Calculated properties

Calculations on the band of the antisymmetric N-H stretch of weakly hydrogen-bonded NH2 bonded to Si (2 modes per cell) at the reacting site after the step N-H* + HfCl4 → N-HfCl3* + HCl on (101) facet of SiO₂ (α-cristobalite) terminated by NH₂ at an areal density of 4.9 nm⁻² (1.6 nm² cell) with PBEsol (remark: one of several forms of this termination; the product may have lower forms) yield a mean bond distance of the stretching bonds of 1.022 Å.